Computed values

When K4SeS3 (P3m1) is calculated with LDA, the calculated electronic band gap is 1.14 eV. When TlInS (Cmcm) (-1.6% biaxial strain in the (001) plane) is calculated with HSE06, the calculated electronic band gap is 0.00 eV.